DFT results

r2SCAN predicts that $\mathrm{Tl_{Al}}$ in AlNi$_4$U (F$\bar{4}$3m, cubic) (substituted fraction x = 1/4) has an average DOS within approximately ±0.4 eV of the Fermi level of 1.567 states/eV per atom.
HSE06 gives $\mathrm{Au_{Ag}}$ in AgPt$_4$La (F$\bar{4}$3m, cubic) (substituted fraction x = 1/4) an average DOS within approximately ±0.4 eV of the Fermi level of 0.462 states/eV per atom.
PBEsol gives SnSi2Ge3 (P21) an average DOS within approximately ±0.4 eV of the Fermi level of 0.117 states/eV per atom.
PBEsol gives Bi$_3$Hf$_4$Sc$_4$As (I4mm, tetragonal) an average DOS within approximately ±0.4 eV of the Fermi level of 0.810 states/eV per atom and a ΔE$_{mix}$ vs. P4/nmm ScHfBi and P4/nmm ScHfAs of 26.14 meV per atom.
SG4 predicts that In substituting for Ru in Ru2NiAg (Cmmm) (1 in 18) has an average DOS within approximately ±0.4 eV of the Fermi level of 1.363 states/eV per atom.
LDA gives $\mathrm{Vac_{Ni}}$ (q = 0) in Ni$_2$PO$_5$ (Fddd, orthorhombic) (supercell size: 32 atoms) an average DOS within approximately ±0.4 eV of the Fermi level of 0.432 states/eV per atom, a total spin moment m$_s$ of the cell of 0.048 μ_B and a max. atomic spin moment m$_s$ of 1.251 μ_B.
HSE06 gives Rh$_2$CrSe$_4$ (P$\bar{1}$, triclinic) an average DOS within approximately ±0.4 eV of the Fermi level of 0.162 states/eV per atom and a max. atomic spin moment m$_s$ of 3.528 μ_B.
r2SCAN predicts that $\mathrm{Y_{La}}$ (next to 4 Ag, 6 La and 4 Mg) in AgLa$_3$Mg$_2$ (C2/m, monoclinic) (substituted fraction x = 1/12) has an average DOS within approximately ±0.4 eV of the Fermi level of 0.960 states/eV per atom.
r2SCAN+D3(BJ) gives Zr$_4$PN$_2$ (Cmcm, orthorhombic) an average DOS within approximately ±0.4 eV of the Fermi level of 0.434 states/eV per atom.
r2SCAN+D3(BJ) predicts that $\mathrm{Te_{S}}$ (site 1 of 2) in Sc$_4$S$_3$ (Cmmm, orthorhombic) (substituted fraction x = 1/12) has an average DOS within approximately ±0.4 eV of the Fermi level of 0.547 states/eV per atom.
HSE06 gives Mn substituting for V in NbVW2 (F-43m) (1 in 8) an average DOS within approximately ±0.4 eV of the Fermi level of 0.638 states/eV per atom.
r2SCAN gives PdNi$_3$Si$_4$ (I4mm, tetragonal) an average DOS within approximately ±0.4 eV of the Fermi level of 0.279 states/eV per atom.
PBEsol predicts that $\mathrm{B_{P}}$ (q = 0) (site 3 of 4) in AlB$_3$P$_4$ (R3m, rhombohedral) (supercell size: 32 atoms) has an average DOS within approximately ±0.4 eV of the Fermi level of 0.079 states/eV per atom.
r2SCAN gives $\mathrm{Se_{S}}$ (next to 6 Y) in Y$_2$SrS$_3$ (P$\bar{3}$m1, trigonal) (substituted fraction x = 1/12) an average DOS within approximately ±0.4 eV of the Fermi level of 0.312 states/eV per atom.
r2SCAN predicts that a neutral La vacancy (next to 3 Rh) in La8Rh3Co (R-3m) (24-atom cell) has an average DOS within approximately ±0.4 eV of the Fermi level of 0.884 states/eV per atom.
r2SCAN+D3(BJ) predicts that Sn$_2$TaZrSe$_8$ (P2/m, monoclinic) has an average DOS within approximately ±0.4 eV of the Fermi level of 0.222 states/eV per atom.
OFR2 predicts that Ti2AlN (P63/mmc) has an average DOS within approximately ±0.4 eV of the Fermi level of 0.441 states/eV per atom.
HSE06 gives SrPbGe (Pnma) an average DOS within approximately ±0.4 eV of the Fermi level of 0.392 states/eV per atom.
HISS predicts that $\mathrm{Vac_{Ti}}$ (q = 0) in Nb$_3$Ta$_2$TiC$_3$ (R3, rhombohedral) (supercell size: 36 atoms) has an average DOS within approximately ±0.4 eV of the Fermi level of 0.357 states/eV per atom.
r2SCAN+SOC predicts that InZn$_{12}$ (C2/m, monoclinic) has an average DOS within approximately ±0.4 eV of the Fermi level of 0.316 states/eV per atom.
MS-B86bl gives $\mathrm{Ir_{Ru}}$ in AlFeRu$_2$ (R$\bar{3}$m, rhombohedral) (substituted fraction x = 1/16) an average DOS within approximately ±0.4 eV of the Fermi level of 0.586 states/eV per atom, a spin polarization P close to the Fermi level of -1.21 %, a total spin moment m$_s$ of the cell of 0.110 μ_B and a max. atomic spin moment m$_s$ of 2.893 μ_B.
SCAN predicts that $\mathrm{Vac_{Zr}}$ (q = 0) in Ti$_3$Zr$_3$GeSi$_2$ (P31m, trigonal) (supercell size: 27 atoms) has an average DOS within approximately ±0.4 eV of the Fermi level of 0.784 states/eV per atom.
MS-PBEl predicts that $\mathrm{Mn_{Pt}}$ in Pt$_2$Si (I4/mmm, tetragonal) (substituted fraction x = 1/16) has an average DOS within approximately ±0.4 eV of the Fermi level of 0.259 states/eV per atom.
HISS gives pyrite IrO$_2$ an average DOS within approximately ±0.4 eV of the Fermi level of 0.528 states/eV per atom.
PBEsol predicts that HfSc$_2$Ca$_3$As$_6$ (C2/m, monoclinic) has an average DOS within approximately ±0.4 eV of the Fermi level of 0.435 states/eV per atom, a G$_H$ of 33.26 GPa, an aggregate Young's modulus Y (VRH) of 86.07 GPa, a Poisson's ratio ν$_H$ in the Hill approximation of 0.294, a polycrystalline longitudinal elastic wave velocity v$_l$ of 4.688 km s⁻¹ and a polycrystalline shear wave velocity of 2.533 km s⁻¹.
HSE06 predicts that Ni$_3$TiGe$_2$ (P6$_3$/mmc, hexagonal) has an average DOS within approximately ±0.4 eV of the Fermi level of 0.477 states/eV per atom.
r2SCAN+SOC gives Al$_2$Zn$_2$MgBa (P$\bar{3}$m1, trigonal) an average DOS within approximately ±0.4 eV of the Fermi level of 0.435 states/eV per atom.
MS-B86bl gives InTe (Fm-3m) an average DOS within approximately ±0.4 eV of the Fermi level of 0.439 states/eV per atom.
HSE06 predicts that $\mathrm{Cd_{Al}}$ (site 3 of 3) in Al$_4$AgAu$_3$Sr$_2$ (C222, orthorhombic) (substituted fraction x = 1/12) has an average DOS within approximately ±0.4 eV of the Fermi level of 0.397 states/eV per atom.
HSE06 gives Zn$_2$NiO$_4$ (Imma, orthorhombic) an average DOS within approximately ±0.4 eV of the Fermi level of 0.006 states/eV per atom.
MS-PBEl gives a neutral Y vacancy in Y3PdZn3Si2 (P31m) (27-atom cell) an average DOS within approximately ±0.4 eV of the Fermi level of 0.423 states/eV per atom.
HSE06 gives Al$_4$Fe$_2$Sc (I4/mmm, tetragonal) an average DOS within approximately ±0.4 eV of the Fermi level of 0.361 states/eV per atom, a spin polarization P close to the Fermi level of -20.12 % and a max. atomic spin moment m$_s$ of 2.763 μ_B.